Computed values

## TaC in Fm-3m, No. 225, free-standing 1.11 nm thick (110) film, 7-atomic-layer film with current flowing along [1-10] at 300 K
DFT (r2SCAN) results
remark: not checked against measurements
conductance per unit width in the ballistic limit: 8.91 G₀/nm
conductance per unit cross-section in the ballistic limit: 0.625 ×10¹⁵ S/m²
ballistic conductance per unit area relative to bulk: 0.582
conductivity normalised by its bulk value at the same constant τ: 0.300

## TaAs in I41md, free-standing 1.17 nm thick (001) film, 8 atomic layers, unlike faces with the top one Ta-terminated, with 8.4 N atoms/nm² adsorbed in an ordered layer on the top face, 300 K, current along the less conductive in-plane <100> axis
DFT (r2SCAN) results
remark: not checked against measurements
G_ball/W (ΔEF = -0.2 eV): 6.62 G₀/nm
G_ball/W (ΔEF = -0.1 eV): 6.69 G₀/nm
G_ball/W (ΔEF = +0.1 eV): 3.48 G₀/nm
G_ball/W (ΔEF = +0.2 eV): 2.78 G₀/nm

## Re in P6₃/mmc, No. 194, free-standing 2.9 nm thick (0001) film, 13-atomic-layer film with current flowing along [1-100] at 300 K
RPBE on rescaled r2SCAN geometries results
remark: not checked against measurements; a lower magnetic state may have been missed
conductance per unit width in the ballistic limit: 41.1 G₀/nm
conductance per unit cross-section in the ballistic limit: 1.09 ×10¹⁵ S/m²
ballistic conductance per unit area relative to bulk: 0.988
conductivity normalised by its bulk value at the same constant τ: 0.954

## RhAl in Pm-3m, No. 221, free-standing 0.43 nm thick (111) film, 5 atomic layers, Al-terminated on both sides, T = 300 K, transport along [10-1]
PBEsol on rescaled r2SCAN geometries results
remark: not checked against measurements
G_ball/W (ΔEF = -0.2 eV): 6.06 G₀/nm
G_ball/W (ΔEF = -0.1 eV): 4.45 G₀/nm
G_ball/W (ΔEF = +0.1 eV): 4.06 G₀/nm
G_ball/W (ΔEF = +0.2 eV): 3.18 G₀/nm

## W2N in I41/amd, free-standing 0.43 nm thick (100) film, 2 atomic layers, 300 K, current along [010]
RPBE on rescaled r2SCAN geometries results
remark: not checked against measurements
G_ball/W (ΔEF = -0.2 eV): 6.53 G₀/nm
G_ball/W (ΔEF = -0.1 eV): 6.34 G₀/nm
G_ball/W (ΔEF = +0.1 eV): 5.44 G₀/nm
G_ball/W (ΔEF = +0.2 eV): 4.18 G₀/nm

## Os in P6₃/mmc, No. 194, free-standing 1.08 nm thick (0001) film, 5 layers of atoms, upper face decorated with ordered chlorine adatoms (7.7 nm⁻²), J ∥ [11-20], T = 300 K
PBEsol on rescaled r2SCAN geometries results
remark: not checked against measurements; the adsorbed atoms are so close that they probably repel and overlap
G_ball/W (ΔEF = -0.2 eV): 14.5 G₀/nm
G_ball/W (ΔEF = -0.1 eV): 15.5 G₀/nm
G_ball/W (ΔEF = +0.1 eV): 16.1 G₀/nm
G_ball/W (ΔEF = +0.2 eV): 17.2 G₀/nm

## MoP in P-6m2, No. 187, free-standing 1.11 nm thick (0001) film, 7 atomic layers thick, Mo-terminated top and bottom, top side covered with 5.5 ordered Cl adatoms per nm², current in the [11-20] direction at 300 K
PBEsol + non-self-consistent spin-orbit coupling on rescaled r2SCAN geometries results
remark: not checked against measurements; the adsorbed atoms are so close that they probably repel and overlap
conductance per unit width in the ballistic limit: 8.23 G₀/nm
conductance per unit cross-section in the ballistic limit: 0.577 ×10¹⁵ S/m²
ballistic conductance per unit area relative to bulk: 0.919
conductivity normalised by its bulk value at the same constant τ: 0.386
fraction of the adsorbate-free film's ballistic conductance along the same lattice direction: 0.856

## AuAl₂ in Fm-3m, No. 225, free-standing 2.34 nm thick (110) film, 11-atomic-layer film with current flowing along [1-10] at 300 K
DFT (r2SCAN) results
remark: not checked against measurements
G_ball/W (ΔEF = -0.2 eV): 20.0 G₀/nm
G_ball/W (ΔEF = -0.1 eV): 19.6 G₀/nm
G_ball/W (ΔEF = +0.1 eV): 19.0 G₀/nm
G_ball/W (ΔEF = +0.2 eV): 18.9 G₀/nm

## VSi₂ in P6₂22, No. 180, free-standing 0.74 nm thick (10-11) film, 16 atomic planes, both surfaces truncated at the Si plane 0.60 Å above the next Si plane, current in the [1-210] direction at 300 K
PBEsol on rescaled r2SCAN geometries results
remark: not checked against measurements; functionals differ widely on its moments
G_ball/W (ΔEF = -0.2 eV): 2.91 G₀/nm
G_ball/W (ΔEF = -0.1 eV): 2.81 G₀/nm
G_ball/W (ΔEF = +0.1 eV): 1.90 G₀/nm
G_ball/W (ΔEF = +0.2 eV): 1.51 G₀/nm

## TiSi2 in Fddd, free-standing 0.62 nm thick (010) film, with a the shortest axis and c the longest, 9 atomic layers, both faces Si-terminated and cut 0.72 Å above the next Ti layer, with 4.9 F atoms/nm² adsorbed in an ordered layer on the top face, 300 K, current along [100]
DFT (r2SCAN) results
remark: not checked against measurements
conductance per unit width in the ballistic limit: 2.10 G₀/nm
conductance per unit cross-section in the ballistic limit: 0.263 ×10¹⁵ S/m²
ballistic conductance per unit area relative to bulk: 0.393
conductivity normalised by its bulk value at the same constant τ: 0.176
fraction of the adsorbate-free film's ballistic conductance along the same lattice direction: 0.522

## Nb₃Al in Pm-3n, No. 223, free-standing 0.49 nm thick (111) film, 7 atomic layers, Al-terminated on both sides, T = 300 K, transport along [1-21]
PBEsol on rescaled r2SCAN geometries results
remark: not checked against measurements; very sensitive to the Fermi level
G_ball/W (ΔEF = -0.2 eV): 3.95 G₀/nm
G_ball/W (ΔEF = -0.1 eV): 4.21 G₀/nm
G_ball/W (ΔEF = +0.1 eV): 2.20 G₀/nm
G_ball/W (ΔEF = +0.2 eV): 2.62 G₀/nm

## Ni in Fm-3m, No. 225, free-standing 1.2 nm thick (111) film, 6-atomic-layer film with current flowing along [1-21] at 300 K
DFT-PBEsol results
remark: not checked against measurements
conductance per unit width in the ballistic limit: 24.2 G₀/nm
conductance per unit cross-section in the ballistic limit: 1.56 ×10¹⁵ S/m²
ballistic conductance per unit area relative to bulk: 0.824
conductivity normalised by its bulk value at the same constant τ: 0.837
ratio of majority-spin to total ballistic conductance: 32 %